Task: estimate the DFT (r2SCAN) result for a (107)-oriented Fe4Ni5 surface (space group I4/mmm).
Answer: work function 4.76 eV

Q: What does DFT (r2SCAN) give for Fe2Co3Si (space group P-3m1)?
A: The density is 7.86 g/cm³, the energy above competing phases is 15 meV/atom, the cohesive energy is 5.02 eV/atom and the states at Fermi level is 0.22 per eV per atom.

Q: What does DFT (r2SCAN) give for interstitial Mg in Ba3CaRu2O9 (space group P63/mmc)?
A: The binding energy of one added Mg atom is 0.52 eV, the voltage for one added Mg atom is 0.26 V, the volume that one added Mg atom takes up is 18.0 Å³ and the change of the cell's net moment with one Mg atom added is 0.00 μB.

Task: estimate the DFT (r2SCAN) result for a (110)-oriented Gd3Ni6In2 surface (space group Im-3m).
Answer: surface energy 1.12 J/m2